DFT results

1. InAuS [No. 14], Au interstitial (Au_i): r2SCAN with HSE06 band edges (remark: further charges may be stable) (+/0) charge transition level above the VBM 1.37 eV, (+/0) charge transition level below the CBM 0.02 eV